We ran OFR2 on Nb6AlSn (Pm-3, no. 200) (remark: doubtful: the cell and its end members may not have kept one structure) and found that its enthalpy of mixing ΔH_mix from the Pm-3n end members Nb3Al and Nb3Sn is 5.852 meV per atom.